First-principles data

ZrSn2O6 (space group No. 162)
functional: PET-MAD-S 1.6 (machine-learned potential)
C44: 133.0 GPa
Poisson's ratio (Hill): 0.284
polycrystalline longitudinal elastic wave velocity vl: 7.171 km s⁻¹
aggregate shear-wave velocity VS: 3.941 km s⁻¹
Debye temperature ΘD from the average sound velocity: 567.4 K

TiAlSe (space group No. 129)
functional: MACE-MPA-0 (machine-learned potential)
remark: without LO-TO splitting
highest Γ-point phonon frequency: 396 cm⁻¹

ZrMoSe3Te (space group No. 156), +3% shear strain between [1-100] and [0001]
functional: r²SCAN+rVV10
mean distance to the closest neighbouring atom: 2.647 Å
shortest bond length from Zr to its first coordination sphere: 2.666 Å
distance from Zr to its farthest first-shell neighbor: 2.684 Å

Ba4N2FBr (space group R-3m)
functional: PBEsol0
bulk elastic modulus: 50 GPa